Task: estimate the r²SCAN+rVV10 result for a (114)-oriented tetragonal ordered MgTe0.75Se0.25 surface in P-4m2, No. 115 (outermost layer Mg4Te3Se, subsurface Mg4Te3Se).
Answer: outer atoms move out from slab middle (Te) 0.23 Å and outer atoms move out from slab middle (Se) -0.01 Å